{"formula": "LaRh2Si2", "sg": "I4/mmm", "case": "(001) surface", "xc": "PET-MAD", "MLIP transition-state energy for N2 dissociation on MLIP-relaxed structures [eV]": -0.20, "non-dissociative N2 adsorption energy for structures optimised and evaluated with a machine-learning interatomic potential [eV]": -1.06, "N2 dissociation final-state energy EFS (adjacent fragments, ML potential energies and geometries) [eV]": -3.51}
{"formula": "GaSb (ε = +0.6%)", "xc": "VASP (mBJ)", "radiative coefficient B [10⁻¹⁰ cm³/s]": 0.923, "base-10 logarithm of the direct hole Auger coefficient [cm⁶/s]": -29.00, "intervalley separation from Γ to the lowest X or L valley [eV]": 0.189}
{"formula": "ThAu2(10-11)", "sg": "P6/mmm, #191", "xc": "r2SCAN meta-GGA", "work function [eV]": 3.6}
{"formula": "TlNb6S8", "sg": "P-3", "xc": "r2SCAN meta-GGA", "cell volume per atom [A^3/atom]": 18}
{"formula": "boron-doped silicon with a dopant concentration of 10^19.1 cm⁻³, grown at 1000 °C under a hydrogen partial pressure of 10^−2.5 bar and subsequently annealed at 400 °C", "xc": "VASP (PBEsol with hybrid band edges)", "remark": "an upper limit", "log₁₀ of the concentration of compensating charges in cm⁻³": 12}
{"formula": "PaRu3B(100)", "sg": "Pm-3m, #221", "xc": "r2SCAN meta-GGA", "surface energy per unit area [J/m^2]": 2.6}
{"formula": "Rb3W2Br9", "sg": "P63/m, #176", "xc": "r2SCAN+rVV10", "crystal binding energy relative to isolated atoms [eV/atom]": 3.52}
{"formula": "WTc6Pt", "sg": "Fm-3m, #225", "xc": "r2SCAN+rVV10", "magnetic moment [μ_B/atom]": 0.0}